First-principles data

[rev-vdW-DF2//r2SCAN+rVV10] (2×1) Si(100) with H on every dimer atom, one each, etch step (*Si)SiF3 + F(g) → *Si• + SiF4(g) (F• breaking the last Si-Si back bond; once the site has reacted with 2 HF), 1.18 nm² cell (remark: not checked against measurements): energy of the separated products relative to the separated reactants = -4.33 eV
[r2SCAN+rVV10//rev-vdW-DF2] C₂H₆* → C₂H₅* + H* on N/Ti-terminated TiN(100) (remark: not checked against measurements): surface reaction energy ΔE, each adsorbate in its own cell = 0.80 eV